[r2SCAN+D4] TaBSe (space group R-3m, no. 166): G-modulus = 48 GPa, Young's modulus = 118 GPa
[r2SCAN+rVV10] Sr4Zr3TiO12 (space group P-1): electron DOS mass = 1.74 m_0, hole density-of-states effective mass = 6.65 m_0, smallest vertical gap to the next band up among states near the conduction band edge = 0.25 eV, electron effective mass in the lightest direction = 0.56 m_0, splitting between the spin-up and spin-down conduction band minima = 0.00 eV, energy separation to the next conduction band at the CBM = 0.34 eV
[HSE06 with spin-orbit coupling] CdCu2GeTe2S2 (space group C2, no. 5): difference between the direct and fundamental band gaps (HSE06+SOC) = 0.00 eV, E_g(HSE06) − E_g(HSE06+SOC) = 0.09 eV
[evGW0] 6H-rubidium magnesium chloride (space group P63/mmc, no. 194): calculated band gap = 8.64 eV